crystal, symmetry, system, method, remark, result
NiSeS, "P2_13, no. 198", -, DFT-r2SCAN, -, power reflection coefficient at 589 nm 48.11 %; real part of the complex refractive index at 589 nm 3.730; extinction coefficient at 589 nm 2.526; real part of the complex refractive index at 193 nm 2.189; extinction coefficient at 193 nm 1.516
Hg3SeTe2, "I-4m2, no. 119", pressure: 6 GPa, PBEsol+D3(BJ), -, average volume per atom 28.7 Å3/atom
Zn4SiGe3O12, "Cm, no. 8", ε_biax = +2% in the (010) plane, rigid-ion Morse (force field), -, average volume per atom 13.9 Å3/atom
ZrPt6Ag, "P4/mmm, no. 123", -, EAM (force field), without LO-TO splitting, maximum zone-center phonon frequency (no LO-TO splitting) 193 1/cm
Ti4CoCu8Al3, "P4/mmm, no. 123", -, DFT-r2SCAN, doubtful, E_form -0.15 eV atom⁻¹
ZrTa3Pt2Ge4, "P1, no. 1", -, r2SCAN+D3(BJ)-ATM, -, N(E) within ~0.4 eV of EF 0.349 states/eV per atom
Zr4Ti4CuAg3, "Cm, no. 8", ε_biax = -1.5% in the (010) plane, DFT-r2SCAN, -, d_max from Zr to its first coordination shell 3.154 Å; out-of-plane strain ε⊥ for the (010) orientation 1.706 %
ScSb, "P4/mmm, no. 123", -, PBEsol+SOC, -, theoretical band-gap energy 0.00 eV